| crystal | space group | theory | result |
|---|---|---|---|
| SnTi4O10 | P-421m | DFT-r2SCAN | calculated band-gap energy 2.34 eV |
| Pt8La | I4/mmm | DFT-r2SCAN | modulus of elasticity in shear 53 GPa; Young's modulus (Y) 147 GPa |